r2SCAN with the coupling to phonons run on monoclinic Hf3Ti2NbN6 in Cm finished: linear specific heat coefficient at the r2SCAN level = 16.85 mJ/(mol K²)
r2SCAN with the coupling to phonons run on rhombohedral Co3BeSi4 in R-3m finished: linear specific heat coefficient at the r2SCAN level = 11.31 mJ/(mol K²)
r2SCAN with the coupling to phonons run on rhombohedral Mg3B4O in R-3m finished: linear specific heat coefficient at the r2SCAN level = 6.19 mJ/(mol K²)
r2SCAN with the coupling to phonons run on monoclinic ZrNb5C5 in C2/m finished: linear specific heat coefficient at the r2SCAN level = 12.29 mJ/(mol K²)
r2SCAN with the coupling to phonons run on orthorhombic WMo3Re4 in Pmm2 finished: linear specific heat coefficient at the r2SCAN level = 41.81 mJ/(mol K²)
r2SCAN with the coupling to phonons run on monoclinic Pd3Se4 in C2/m finished: linear specific heat coefficient at the r2SCAN level = 9.91 mJ/(mol K²)
r2SCAN with the coupling to phonons run on monoclinic Zr5O2 in C2/c finished: linear specific heat coefficient at the r2SCAN level = 7.18 mJ/(mol K²)
r2SCAN with the coupling to phonons run on ZrNb7 in R-3m finished: linear specific heat coefficient at the r2SCAN level = 90.35 mJ/(mol K²)
r2SCAN with the coupling to phonons run on Ti2GaN MAX phase finished: linear specific heat coefficient at the r2SCAN level = 5.01 mJ/(mol K²)
r2SCAN with the coupling to phonons run on tetragonal TmGaSi in I41md finished: linear specific heat coefficient at the r2SCAN level = 1.10 mJ/(mol K²)
r2SCAN with the coupling to phonons run on rhombohedral Mo3C2 in R-3c finished: linear specific heat coefficient at the r2SCAN level = 25.37 mJ/(mol K²)
r2SCAN with the coupling to phonons run on AgIr3O8 in C2/m finished: linear specific heat coefficient at the r2SCAN level = 13.86 mJ/(mol K²)